DFT results

formula; symmetry; method; ΔHf [eV per atom]; expt.
SrPuO4; C2/m; r²SCAN; -2.95; -
NbHSe2; R3m; r²SCAN+rVV10; -0.88; -
Cu6Au5Ge; Immm; r²SCAN; -0.01; -
FrGdGeS4; P212121; r²SCAN+rVV10; -1.48; -
Sc7Mg; I4mm; r²SCAN; 0.07; -
Pd2CuAl; P4/mmm; r²SCAN; -0.61; -
CaCuAs; P-6m2; r²SCAN; -0.90; -
ZrTi2Nb; Pmma; r²SCAN; 0.05; -
NiGeAs4; P2_1/c; r²SCAN; -0.07; -
C7H5I2O2Re; C2/m; r²SCAN+rVV10; -0.21; -
Mo2Cr4Ga3C3; C2/c; r²SCAN; -0.11; -
LaPuS3; Pnma; r²SCAN; -2.35; -
BaMg2Ga3; Cmcm; r²SCAN; -0.32; -
Zr2CoRu; Fm-3m; r²SCAN; -0.49; -
Pd7Ag5; Pmm2; r²SCAN; -0.05; -
Mg2TiZn3; P4/mmm; r²SCAN; -0.13; -
CsCrVCl6; P312; r²SCAN+U+rVV10; -1.69; -
UO2Cl2·H2O; P2_1/m; r²SCAN+rVV10; -2.05; formation enthalpy = -381.8 kcal/mol for UO2Cl2(H2O) (298 K)
Ba2(PO4)Br; P2_1/c; r²SCAN; -3.05; -
Cs3Au2Br; Immm; r²SCAN; -0.87; -
CaNi2Zn3; P6/mmm; r²SCAN; -0.31; -
Ba5Ge3; P4/ncc; r²SCAN; -0.65; -
TiCu4ZnGa2; P4/mmm; r²SCAN; -0.17; -
Ba2Sr6Ca; C2/m; r²SCAN; 0.03; -
C16H16N2O2; P-1; r²SCAN+rVV10; -0.07; -
Y8P3Se4S; R-3m; r²SCAN; -2.08; -
AlCrSnO6; P42nm; r²SCAN+U; -2.18; -
SrRh2Zn3; P6/mmm; r²SCAN; -0.46; -
GdPoCl; P4/nmm; r²SCAN+rVV10; -1.94; -
RbGeAt3; P2_1/m; r²SCAN+rVV10; -0.68; -
La2Pd4InSi3; P-4m2; r²SCAN; -0.88; -
USeBr; P-1; r²SCAN+rVV10; -1.65; -